{"compound": "free-standing α-Al2O3(11-20) slab (corundum, R-3c) with 6 cation layers", "system": "reference cell for hkl: 4.8 × 4.8 × 13.0 Å, adsorbate loading per face: 5 H2O per 36 Å²", "method": "r²SCAN+rVV10", "remark": "not checked against measurements", "mean cation–OH bond distance for 3-fold coordinated OH at the surface [Å]": 1.95, "average Bader charge per surface OH group with 3 cation neighbors [e]": -0.88, "mean Bader charge on H2O at the surface with no bonds to cations [e]": 0.00}
{"compound": "one added water molecule (whole or as two hydroxyls) in amorphous In-Ga oxide (In:Ga = 3:1)", "system": "at a site beside a void where it rests at charge 0 as two hydroxyls, with O bonded to Ga at 2.17 Å, In at 2.21 Å, In at 2.29 Å, and O bonded to In at 2.16 Å, In at 2.19 Å, In at 2.35 Å, Fermi level at the conduction band minimum, against water vapour", "method": "HSE06 (relaxed in HSE06)", "remark": "a learned potential made the glass; not checked against measurements, and a related check on crystals missed; without dispersion; one site in one model", "formation energy at charge 0 [eV]": -1.47}
{"compound": "Hf0.5Zr0.5O2:Mn (Pca2₁, 6.25% cation-site substitution, 3.12% of O sites vacant for charge balance)", "system": "no applied stress, Hf15Zr15Mn2O62 quasirandom supercell (one configuration), homogeneous reversal via polar-spacer layer interchange", "method": "r²SCAN+rVV10", "transition-state cell volume normalized per cation site [Å3]": 33.63, "calculated electronic band gap (at the transition state) [eV]": 2.36}
{"compound": "amorphous SiO2 with 4.1 OH/nm²", "system": "tetrakis(tert-butoxo)hafnium adsorbed on a full inhibitor layer of acetic acid (bound by AcOH + OH* → C2H3O2* + H2O; 3.4 per nm²), less one molecule per cell,, 1.45 nm² supercell", "method": "transition-state theory on ωB97M-V//r²SCAN+rVV10", "remark": "not checked against measurements; one patch of a glass that a learned potential made; the slab has a lower form; with estimated vibrations", "Arrhenius E_des for intact molecular desorption at 250 °C [eV]": 1.19, "decadic logarithm of the molecular desorption rate constant in s⁻¹ at 150 °C": 9.0, "decadic logarithm of the molecular desorption rate constant in s⁻¹ at 250 °C": 11.8}
{"compound": "gas-phase reaction Ta(NtBu)H(NMe2)2 → Ta(NtBu)(NMe2) + HNMe2", "method": "r²SCAN-D4//PBE0-D3(BJ)", "remark": "not checked against measurements", "ΔH_rxn at 298 K [kJ/mol]": 344.7}
{"compound": "fcc Cu(111) / Al-terminated θ-CuAl2(110) junction", "system": "listed bottom to top, common cell with 4:1 surface unit cells, peak strain 2.7%, successive crystals' close-packed directions rotated 28°", "method": "LAK + Landauer transport", "remark": "the same calculation in r2SCAN missed its lab check on sharp joins of pure metals; an idealized interface; may not be converged", "RA product [fΩ m²]": 0.726, "average electron reflection coefficient, incident from the bottom Cu [%]": 48.8, "mean electron reflection probability for incidence from the upper CuAl2 [%]": 34.7, "areal Landauer conductance [×10¹⁵ S/m²]": 0.5750}
{"compound": "Hf0.5Zr0.5O2 (Pca2₁) doped with Ti at 6.25% of the cation sublattice", "system": "zero pressure, single Hf15Zr15Ti2O64 SQS realization, uniform (no nucleation or domain walls) switching through the tetragonal phase", "method": "DFT (LDA)", "remark": "the same calculation in r2SCAN+rVV10 missed its lab check; real films switch at far lower fields", "forward-switching intrinsic Ec, from the steepest gradient of the energy–polarization path [MV/cm]": 12.8, "intrinsic coercive field from max. dE/dP along the path, backward switching [MV/cm]": 14.2}
{"compound": "gas-phase dissociative ionization e⁻ + HfCl3(SMe) → HfCl3⁺ + SMe + 2 e⁻", "method": "PBE0-D3(BJ)//ωB97X-D3(BJ)", "remark": "not checked against measurements", "0 K thermochemical threshold energy [eV]": 11.57}
{"compound": "CF2C(O)CHC(CF2)O* → CF2C(O)CHC(CF)O* + F* on Cu(111)", "method": "RPBE//rev-vdW-DF2", "activation energy from the adsorbed reactant [eV]": 1.06}
{"compound": "amorphous InGaZnO_x (In/Ga/Zn molar ratio 2/2/1)", "system": "In atom (with a share of the trapped electrons; neighbours O at 2.22, 2.23 and 2.26 Å; nearest metal Ga at 2.85 Å; 4.18 Å from the defect) at interstitial H (charge -1; as a hydroxyl; nearest metals Ga at 2.5 Å, In at 2.7 Å, Ga at 3.2 Å, In at 3.2 Å and Ga at 3.5 Å)", "method": "LAK ΔSCF on r²SCAN geometries", "remark": "not checked against measurements; a learned potential made the glass; it may ionize in a larger cell; metals trap two of the electrons, and in HSE06 such forms are almost never as stable as charge +1; includes a lasting rearrangement of the glass; without the cell's charged background, about 0.2 eV higher per unit of positive charge", "ΔBE(In 3d) relative to the In mean in the defect-free film [eV]": -0.59}
{"compound": "aqueous cleavage of the Si-Si bond of Si(OSiH3)3-SiH3 (a cluster model of silicon under its native oxide) by HF", "system": "3 additional explicit water molecules, 1 M etchant, associative mechanism", "method": "LC-ωPBE-D3(BJ)/SMD//B3LYP-D4", "remark": "this method missed its lab check", "free energy of the product complex with respect to the isolated reactants at 25 °C [kJ/mol]": -79.6}
{"compound": "3R-MoS2", "space_group": "R3m", "system": "Ni_{Mo}, at the chemical-potential limit giving the lowest formation energy, Δμ(Ni) = -0.71 eV, Δμ(Mo) = -2.27 eV (elemental references)", "method": "r²SCAN+rVV10 with HSE06 band edges", "remark": "an unsure finite-size correction; not checked against measurements", "ΔEf(q = -3) with the Fermi energy at the VBM [eV]": 6.50, "ΔEf(q = -4) with the Fermi energy at the VBM [eV]": 8.41}
{"compound": "bare Ru(0001) slab", "system": "reaction Ru(EtCp)2 → C14H17Ru* + H* (by C-H scission; Ru(EtCp)2 = bis(ethylcyclopentadienyl)ruthenium) at a full inhibitor layer of benzenethiol (bound by PhSH → C6H5* + S* + ½ H2; 1.9 per nm²), less one molecule per cell,, 1.57 nm² periodic slab, gas held at 10 Pa", "method": "transition-state theory on optB88-vdW//r²SCAN+rVV10", "remark": "not checked against measurements; an unconfirmed saddle; no path to this product was searched; the inhibitors move aside, over an unknown barrier; with estimated vibrations", "log10 of the rate constant of the reverse reaction in s⁻¹ at 250 °C": 1.1}
{"compound": "Pt on Mo's site in free-standing monolayer 2H-MoSe2", "method": "dielectric-dependent range-separated hybrid r²SCAN", "remark": "such values missed their lab check", "(2+/+) level relative to the valence band maximum [eV]": -0.12, "(2+/+) level's depth below the conduction band minimum [eV]": 2.55, "(+2/+1) charge transition level relative to the vacuum level [eV]": -6.10, "(+/0) level relative to the valence band maximum [eV]": 0.60, "(+/0) level's depth below the conduction band minimum [eV]": 1.83, "(+1/0) charge transition level relative to the vacuum level [eV]": -5.38}
{"compound": "β-Si3N4(0001) surface with OH and NH densities of 6.0 and 6.0 nm⁻², respectively", "system": "reaction BuSH → SBu* + H* (by S-H scission, opening one of the surface's Si-N bonds; BuSH = butanethiol), 1.50 nm² supercell", "method": "optB88-vdW//r²SCAN+rVV10", "remark": "not checked against measurements; the slab has a lower form", "ΔEr for forming the adsorbed products from the non-interacting reactants [eV]": 1.02}
{"compound": "HfO2 (Pbcn, SG 60) with aluminum at 6.25% of cation sites, charge neutrality being kept by oxygen vacancies at 1.56% of oxygen sites", "system": "coherent with the (001) plane of the polar phase at -1% biaxial strain, in its own most stable orientation, one SQS supercell (Hf30Al2O63)", "method": "DFT-r2SCAN", "remark": "not checked against measurements", "energy relative to the polar orthorhombic Pca2_1 film [meV per formula unit]": 9.8}
{"compound": "TiSi2", "space_group": "Fddd", "system": "Si-site Se at a (001) planar stacking fault (SF), 1/4[110] translation, with b the shortest axis and c the longest", "method": "PBEsol on r²SCAN geometries", "remark": "not checked against measurements", "ΔE_seg (site adjacent to the fault plane, nearest position, negative = segregation favored) [eV]": -0.174}
{"compound": "bare (100) face of TiN", "system": "N atom (in C2H6N; bonded to 2 C, and to Ti of the surface) of the adsorbed product of the step HfCp(NMe2)3 → Hf(C5H5)(NMe2)2* + NMe2*, adsorbate coverage of 0.86 per nm²", "method": "RPBE ΔSCF on r²SCAN+rVV10 geometries", "remark": "its lab check passed, but had no case like this; the program warned about the relaxation's electronic state; the product may have lower forms; the hole is probably overscreened in this small cell", "N 1s BE (vs. EF, one-point calibration to experiment) [eV]": 397.94, "nitrogen 1s core-electron binding energy shift (ΔCEBE) from the same level in the substrate [eV]": 0.72}
{"compound": "gas-phase dissociation Mg(NEt2)(OH) → Mg(OH) + NEt2", "method": "PBE0-D3(BJ)//ωB97X-D3(BJ)", "remark": "not checked against measurements", "bond dissociation energy at 0 K [eV]": 2.80}
{"compound": "gaseous ScI2(OH)", "system": "name: hydroxodiiodoscandium", "method": "binary-encounter-Bethe (BEB) theory on Hartree-Fock orbitals with an ωB97M-V threshold", "remark": "not checked against measurements; Hartree-Fock's electronic state may differ from DFT's", "total electron ionization cross section at 10 eV [Å²]": 0.126, "total electron ionization cross section at 12 eV [Å²]": 1.68, "total electron ionization cross section at 15 eV [Å²]": 4.69, "total electron ionization cross section at 20 eV [Å²]": 8.60, "total electron ionization cross section at 30 eV [Å²]": 12.9, "total electron ionization cross section at 50 eV [Å²]": 15.3}
{"compound": "isolated system of one neutral vanadium atom and one neutral bismuth atom", "system": "b = 0 trajectory on the lowest electronic state found, as a function of relative translational energy", "method": "scalar-relativistic MP2", "remark": "not checked against measurements; lacks spin-orbit coupling, which matters here; less sure, as one determinant describes the pair poorly", "apsis of the collision at 30 eV [Å]": 1.461}
{"compound": "clean Si(100)-p(2×2) with buckled dimers", "system": "C atom (in CH3In; bonded to 3 H and In) of reacted InMe3 (split into CH3In (on Si) and 2 × CH3 (on Si)), adsorbate coverage of 0.85 per nm²", "method": "r²SCAN on r²SCAN+rVV10 geometries", "remark": "other products may be lower", "ground-state Bader charge of C [e]": -0.40, "C Bader charge (core-hole state, incl. hole charge) [e]": -1.20, "core-hole-induced increase in the adsorbate's Bader electron count (overestimates CT)": 0.48}
{"compound": "dissociation step *CHNH2 → *NH2 + *CH on the (110) facet of CoAl terminated by both Al and Co", "method": "rev-vdW-DF2", "remark": "not checked against measurements", "ΔrE for separately adsorbed species [eV]": -0.62}
{"compound": "clean AlN(10-10)", "system": "reaction Al(CH3)3(g) → Al(CH3)2* + CH3* (dissociative adsorption; Al(CH3)2 goes to the N atom and CH3 to the Al atom) at two bonded surface atoms (bare Al and bare N), 1.23 nm² cell", "method": "r²SCAN+rVV10", "remark": "not checked against measurements", "binding energy before reaction (negative if bound) [eV]": -3.02, "ΔE_rxn from the separated reactants to the product [eV]": -3.12}
{"compound": "ordered Sc0.125Al0.875N", "space_group": "Cm", "system": "Mo_{Al}, ordered alloy, lattice site 2a, coordination shell N ×4 at avg. 1.91 Å, best-case growth for forming this defect, Δμ(Mo) = -0.07 eV, Δμ(Al) = -2.23 eV w.r.t. the pure elements", "method": "r²SCAN with HSE06 band edges", "remark": "the host itself is unstable; the chemical potentials are unsure; an unsure finite-size correction; not checked against measurements", "ΔEf(q = +3) with the Fermi energy at the VBM [eV]": -4.23}
{"compound": "wurtzite GaN with 8.33% Y on the cation sublattice", "system": "film orientation (0001), biaxial strain +2%, one Ga44Y4N48 SQS, switching path: uniform, via layered hexagonal", "method": "r²SCAN+rVV10", "spontaneous polarization Ps (half the switched charge along c) [μC/cm2]": 119.0, "average displacement of the anions with respect to the cations [Å]": 1.178, "effective charge of an anion over its travel [e]": -3.05}
{"compound": "amorphous In-Ga-Zn oxide (In:Ga:Zn = 4:2:3)", "system": "Zn atom (bonded to 4 O at 1.90 to 2.04 Å), defect-free, quenched sample 5", "method": "r²SCAN with semicore states", "remark": "such values missed their lab check; a learned potential made the glass", "⁶⁷Zn quadrupole coupling constant (C_Q) [MHz]": 23.6}
{"compound": "Sb substituting for Si at the coincidence interface of B20 CoSi(001) with Ta-terminated WC-type TaN(0001)", "system": "on the highest-compression Si site, 1 solute per 1.54 nm², 8:21 surface-cell ratio, 0° in-plane rotation, TaN under -0.5% and -1.5% strain", "method": "DFT-r2SCAN", "remark": "not checked against measurements; an idealized interface, with no sites tried inside the TaN; the host has moments that may be an artifact; the interface was relaxed in a higher electronic state", "E_seg relative to a substitutional site in bulk CoSi (negative if bound) [eV]": 0.13}
{"compound": "solid Pb(acac)2", "system": "molecular crystal, space group P21/c, 4 formula units per primitive cell", "method": "rev-vdW-DF2", "remark": "this method missed its lab check on differences between like compounds; melting and decomposition are ignored; this method overstates metal-organics' vapor pressures, on average over tenfold; this functional's sublimation energies depend on the pseudopotentials", "base-10 logarithm of the vapor pressure in Pa at 25 °C": -3.8, "base-10 logarithm of the vapor pressure in Pa at 100 °C": 0.4, "base-10 logarithm of the vapor pressure in Pa at 150 °C": 2.4, "base-10 logarithm of the vapor pressure in Pa at 200 °C": 4.0, "temperature at which the vapour pressure of the solid reaches 1 Torr [K]": 415}
{"compound": "(Zn, Ta) co-doped layered hexagonal AlN with 4.17% Zn and 2.08% Ta on the cation sites, layers held flat", "system": "relaxed lattice parameters and positions (zero stress), one Al45Zn2TaN48 SQS, no configurational averaging", "method": "HSE06 on r²SCAN+rVV10 geometries", "remark": "not checked against measurements", "valence-band-edge shift from the wurtzite phase, referenced to the anions [eV]": 0.84, "E_CBM − E_CBM(wurtzite), aligned at the anions [eV]": -0.01}
{"compound": "amorphous InGaZnO_x (In/Ga/Zn molar ratio 4/1/1)", "system": "In atom (bonded to 6 O; 2.67 Å from the defect) at an O vacancy (charge +2; the missing O was bonded to 3 In and 1 Zn; nearest metals Zn at 2.1 Å, In at 2.4 Å, In at 2.7 Å, In at 2.8 Å and Ga at 3.2 Å)", "method": "HSE06 on r²SCAN geometries", "remark": "such values missed their lab check, which had only other elements; a learned potential made the glass; includes a lasting rearrangement of the glass", "¹¹⁵In NQCC (C_Q) [MHz]": 142}
{"compound": "Pca2_1 Hf0.5Zr0.5O2:(La,Si) with 6.25% La and 3.12% Si on the cation sublattice and 1.56% charge-compensating V_O on the O sublattice", "system": "stress-free, one Zr15Hf14La2SiO63 SQS, most favourable unconstrained ferroelectric reversal path identified in a cell of 32 f.u.", "method": "HSE06 on r²SCAN+rVV10 geometries", "calculated electronic band gap (at the transition state) [eV]": 5.42}